* Hf2ZrCo2Si3 (hafnium zirconium cobalt silicide) (Cmcm), V(Si)⁰ center (next to 3 Co, 4 Hf, 1 Si and 1 Zr), 48 atoms per supercell: r²SCAN+SOC DOS within ~0.4 eV of E_F 0.699 states/eV per atom
* Sc5Sb3S (P-31m): DFT-PBEsol DOS within ~0.4 eV of E_F 0.702 states/eV per atom
* Ca3Mg4Ge4 (calcium magnesium germanide) (C2/m): MS0 DOS within ~0.4 eV of E_F 0.136 states/eV per atom
* Hf3Ta4NbC8 (hafnium tantalum niobium carbide) (Cm), Nb(Hf)⁰ center (site 2 of 3), 48 atoms per supercell: HISS DOS within ~0.4 eV of E_F 0.218 states/eV per atom
* TaMo3 intermetallic (P4/mmm): HSE12 DOS within ~0.4 eV of E_F 0.360 states/eV per atom
* AsCo6MgP3 (P-6m2), Mn(Co) center (4-fold site), 1/18 substitution: rev-vdW-DF2 DOS within ~0.4 eV of E_F 0.660 states/eV per atom
* CaCuSb (calcium copper antimonide) (P63/mmc): DFT-r2SCAN (remark: doubtful: the average over energy may be far from the value at the Fermi level itself, and can even change the other way) DOS within ~0.4 eV of E_F 0.186 states/eV per atom
* SrNi12B6 (strontium nickel boride) (R-3m), Au(Ni) center (3-fold site), dopant: Au, 4.17%: DFT-PBEsol DOS within ~0.4 eV of E_F 0.493 states/eV per atom
* AgSb3 (silver antimonide) (R-3m), V(Ag)⁰ center, 52 atoms per supercell: r²SCAN+SOC DOS within ~0.4 eV of E_F 0.479 states/eV per atom
* MgHfAl2 intermetallic (P4/mmm), Mg(Hf)⁰ center, 32 atoms per supercell: DFT-PBEsol DOS within ~0.4 eV of E_F 0.355 states/eV per atom
* W2Pt2AgAu intermetallic (Imma): SCAN+rVV10 DOS within ~0.4 eV of E_F 0.405 states/eV per atom
* BaCaLaN2 (barium calcium lanthanum nitride) (P2/m): r²SCAN+D3(BJ) DOS within ~0.4 eV of E_F 0.254 states/eV per atom, ΔE_mix vs. R-3m Ca2LaN2 and R-3m Ba2LaN2 10.71 meV per atom
* HfSi2 (C2/c): DFT-r2SCAN DOS within ~0.4 eV of E_F 0.242 states/eV per atom
* Mg2Pt9Sn intermetallic (P4/mmm): vdW-DF-cx DOS within ~0.4 eV of E_F 0.692 states/eV per atom
* BaMg4Ge3 (barium magnesium germanide) (P4/mmm): HISS DOS within ~0.4 eV of E_F 0.091 states/eV per atom
* Ba2Ir4CuSb3 (P-4m2): DFT-r2SCAN DOS within ~0.4 eV of E_F 0.572 states/eV per atom
* La4Ni3Pb4 intermetallic (R3), Ni(La)⁰ center (7-fold site), 33 atoms per supercell: SG4 DOS within ~0.4 eV of E_F 0.756 states/eV per atom
* CaPdAs2 (P21/m), Ga substituting for As (4-fold site), 1 in 16: optB88-vdW DOS within ~0.4 eV of E_F 0.355 states/eV per atom
* Ca2Rh3Al intermetallic (R-3m), Rh(Al)⁰ center, 24 atoms per supercell: DFT-r2SCAN DOS within ~0.4 eV of E_F 0.634 states/eV per atom
* Hf2Nb2VC5 (hafnium niobium vanadium carbide) (R-3m), Vac(V)⁰ center, 40 atoms per supercell: DFT-PBEsol DOS within ~0.4 eV of E_F 0.279 states/eV per atom
* Sc5HfZn6 intermetallic (Cmmm): mBEEF DOS within ~0.4 eV of E_F 0.769 states/eV per atom
* Pd4Ag5 intermetallic (C2/m), Pt(Pd) center (next to 8 Ag and 4 Pd), 1/16 substitution: r²SCAN+SOC DOS within ~0.4 eV of E_F 0.405 states/eV per atom
* Ti5VAu2 intermetallic (P-4m2), Vac(V)⁰ center, 32 atoms per supercell: DFT-r2SCAN DOS within ~0.4 eV of E_F 1.033 states/eV per atom
* Ni2Ge (P63/mmc), Zn substituting for Ge, 1 in 12: DFT-HSE06 DOS within ~0.4 eV of E_F 0.389 states/eV per atom
* La7Ni16 (Fmm2), Pt substituting for Ni (6-fold site), 1 in 32: DFT-r2SCAN DOS within ~0.4 eV of E_F 0.621 states/eV per atom
* Ta4NbIr5 (P4/mmm), Sc substituting for Ta (site 2 of 2), 1 in 16: SG4 DOS within ~0.4 eV of E_F 0.778 states/eV per atom
* HfIr5Al4 (P4/mmm), Ru substituting for Ir (13-fold site), 1 in 20: BEEF-vdW DOS within ~0.4 eV of E_F 0.235 states/eV per atom
* N3P5Sn4 (R3): r²SCAN+rVV10 DOS within ~0.4 eV of E_F 0.186 states/eV per atom
* BaMg6Ag2 intermetallic (P4/mmm): vdW-DF-cx DOS within ~0.4 eV of E_F 0.493 states/eV per atom
* Rb2VBr6 (rubidium vanadium bromide) (Fm-3m): HLE17 DOS within ~0.4 eV of E_F 0.688 states/eV per atom, electron spin polarization in an energy window around E_F 75.32 %, highest spin magnetic moment among all atomic sites 1.536 μ_B
* rock-salt niobium monocarbide, Cr(Nb) center, 1/16 substitution: DFT-PBEsol DOS within ~0.4 eV of E_F 0.404 states/eV per atom, electron spin polarization in an energy window around E_F 5.89 %, highest spin magnetic moment among all atomic sites 1.401 μ_B
* Al5AsN4 (Cm): r²SCAN+SOC DOS within ~0.4 eV of E_F 0.089 states/eV per atom